First-principles data

r2SCAN with HSE06 band edges run on CuIn2PS2 (I-4m2, #119), Ni atom occupying a Cu lattice site (Ni(Cu)), in the growth that favours it most finished: defect formation energy at mid-gap = 0.63 eV
r2SCAN with HSE06 band edges run on inverse spinel Zn2SnO4 (Imma), interstitial O, in the growth that favours it most finished: defect formation energy at mid-gap = 3.20 eV
r2SCAN with HSE06 band edges run on CuAuGa2O4 (P-6m2, #187), missing O atom (V(O)), site 2h at 1/3 2/3 0.32, in the growth that favours it most (remark: further charges may be stable) finished: defect formation energy at mid-gap = 1.77 eV
r2SCAN+rVV10 with HSE06 band edges run on ZnTe (P6_3mc, #186), Zn-on-Te antisite (Zn(Te)), site 2b at 1/3 2/3 0.22, in the growth that favours it most finished: defect formation energy at mid-gap = 2.53 eV
r2SCAN+rVV10 with HSE06 band edges run on Rb2Te3 (Pnma, #62), Br atom occupying a Te lattice site (Br(Te)), site 4c at 0.01 0.25 0.7, in the growth that favours it most finished: defect formation energy at mid-gap = 0.86 eV
r2SCAN with HSE06 band edges run on LiCl·H2O (Cmcm), O vacancy, in the growth that favours it most (remark: further charges may be stable) finished: defect formation energy at mid-gap = 1.82 eV
r2SCAN with HSE06 band edges run on CoP2 (P21/c), interstitial H, in the growth that favours it most finished: defect formation energy at mid-gap = 1.46 eV
r2SCAN with HSE06 band edges run on YF3 (P-3c1, #165), Zr atom occupying an Y lattice site (Zr(Y)), in the growth that favours it most finished: defect formation energy at mid-gap = -1.04 eV